crystal	space group	case	method	remark	result
Br6K3La	#148	(11-20) facet, 16.5 Å thin film	SOGGA	doubtful: it includes the strain energy of another functional's geometry	E_surf 0.20 J m-2
Al3Ti4	#65	Zn_Al, 1 of 12 replaced	r2SCAN	-	energy of substitution 0.30 eV
VCo3	Pm-3m	Rh substituting for Co, 1 in 24	MACE-MPA-0 (machine-learned potential)	-	energy of substitution -0.09 eV
CuIn2S2Se2	#5	Vac_Se⁰, 35-atom simulation cell	HSE03	-	density of states within about 0.4 eV of the Fermi energy 0.461 states/eV per atom